Computed values

Calculations on a (1 0 0) slab of GaAl (space group Aem2) (4.6 Å film) with DFT (PBEsol) (remark: doubtful: it includes the strain energy of another functional's geometry) yield a surface formation energy of 0.83 J m⁻². Calculations on a (1 1 0) slab of Pb₃Se₂Te (space group I4/mmm) (6.2 Å film) with PBE0@PBE yield a calculated direct gap E_g,dir of 2.079 eV. Calculations on a (0 1 0) slab of Ta₂O₅ (tantalum(V) oxide) (space group Pmmn) (19.5 Å film) with MACE-MPA-0 (machine-learned potential) (remark: doubtful) yield a surface formation energy of 0.69 J m⁻². Calculations on a (0 1 0) slab of ZrTa₄C₅ (space group Immm) (4.5 Å film) with DFT (PBE) yield a work function Φ of 3.18 eV. In the lab, Ta0.8Zr0.2C (alloy) shows a work function of 4.01 eV (polycrystal, 1800 K, effective work function for A = 120 A/cm2/K2, vacuum hot-pressed, thermionic emission).